According to DFT-LDA, CSi5 (space group P3m1) (remark: doubtful) has an average DOS within approximately ±0.4 eV of the Fermi level of 0.112 states/eV per atom.
According to r2SCAN meta-GGA, a neutral vacant sulfur site (next to 2 Sn) in SrSnS3 (space group Pnma) (40-atom cell) has a largest displacement magnitude among host-lattice atoms of 0.803 angstrom.
Measurements on Ag (Fm-3m) find a mean surface energy of 1.14 J/m². At the MACE-MPA-0 (machine-learned potential) level, the 4H-silver (0001) surface (12.1 Å film) shows a surface energy of 0.7 J/m^2.
At the SevenNet-l3i5 (machine-learned potential) level, a neutral phosphorus-on-aluminum antisite defect in In2AlP3 (space group P3m1) (24-atom cell, from the pure elements) shows an E_f of 2.2 eV.
According to DFT-LDA, the Ga5P2As3 (100) surface (space group Imm2) (7.9 Å film) has an IP of 5.2 eV.
At the DFT-LDA level, neutral interstitial arsenic in In4AlP4As (space group Cm) (30-atom cell, from the pure elements) (remark: doubtful: it includes the strain energy of another functional's geometry) shows an E_f of 2.0 eV.
At the PBE0 level, a sheet of Sn2S3Se (space group C2/m) (1 layer) shows a calculated band gap of 2.5 eV.
According to DFT (PBEsol), TiMoN2 (space group P-6) has a volume of 10 Å³ per atom.
According to DFT-LDA, the (010) surface of HfTiGe2 (space group Amm2) (5.6 Å film) has an electron work function of 4.3 eV.
At the DFT (PBE) level, a two-dimensional crystal of Bi2Sb2SeTe5 (remark: doubtful) shows an electron affinity (EA) of 4.5 eV.
At the SevenNet-l3i5 (machine-learned potential) level, Sr2HfTiO6 (space group Fm-3m) shows an E_f of -3.2 eV atom⁻¹.
According to DFT (PBEsol), the (11-20) surface of CuAl (space group R-3m) (8.2 Å film) (remark: doubtful) has an average DOS within approximately ±0.2 eV of the Fermi level of 0.492 states/eV per atom.
At the PBE+D3(BJ) level, a bismuth-for-tin substitution in SnGeSe4 (space group P-3m1) (1 in 4) (remark: doubtful) shows a c-axis lattice parameter of 11.48 angstrom and a volumetric strain based on volume per atom of -0.450 %.
According to r2SCAN meta-GGA, the RbKS3 (100) surface (space group Cmc21) (14.7 Å film) has a surface energy of 0.3 J/m^2.
As measured, undoped SiO2 (amorphous, fused silica) has a band gap of 8.9 eV. According to DFT (PBE), a neutral vacant oxygen site (site 2 of 2) in silica (space group P213) (24-atom cell) has a calculated largest E_g near the Fermi energy of 5.553 eV and a calculated occupied-unoccupied gap of 5.553 eV.
At the r2SCAN meta-GGA level, a neutral vacant zinc site in zinc silicon nitride (space group R3m) (28-atom cell) shows a max. atomic spin moment m_s of 0.318 Bohr magnetons.
According to DFT (PBEsol), the KMo2AgC2 (11-20) surface (space group P-6m2) (4.7 Å film) has a surface energy of 1.3 J/m^2.
According to rev-vdW-DF2, the LaRhSi3 (100) surface (space group I4mm) (8.5 Å film) (remark: doubtful: it includes the strain energy of another functional's geometry) has a surface energy of 1.3 J/m^2.
According to DFT (PBE), CoNi2Al3 (space group P-3m1) has an average DOS within approximately ±0.2 eV of the Fermi level of 0.647 states/eV per atom.
At the DFT (PBEsol) level, the Li3Ga2AlO6 (010) surface (space group C2/m) (4.3 Å film) shows a ⟨d_NN⟩ of 1.885 angstrom, a z_max − z_min of the slab's atomic positions of 2.792 angstrom and a shortest nearest-neighbor distance of 1.810 angstrom.
According to DFT (PBE), a nickel-for-cobalt substitution in Mn2FeCo (space group P4mm) (12.5% Ni) has an average DOS within approximately ±0.4 eV of the Fermi level of 1.089 states/eV per atom, a spin polarization near E_F of 31.39 %, a net spin magnetic moment per cell of 54 Bohr magnetons and a max. atomic spin moment m_s of 2.613 Bohr magnetons.
At the DFT (PBE) level, the rock-salt lanthanum monoselenide (001) surface (space group Fm-3m) (15.3 Å film) shows a ⟨d_NN⟩ of 2.998 angstrom, a z_max − z_min of the slab's atomic positions of 12.56 angstrom and a shortest nearest-neighbor distance of 2.919 angstrom.
Experiment gives LaIn3 (Pm-3m) a formation enthalpy of -49.94 kcal/mol (AuCu3 type, 298 K, DTA). According to PET-OMAD-S (machine-learned potential), LaIn3 (space group Pm-3m) has an E_f of -0.5 eV atom⁻¹.
According to DFT (PBE), a bismuth-for-tin substitution in SnSi3 (space group C2/m) (1 in 8) has a substitution energy E_sub of 0.8 eV.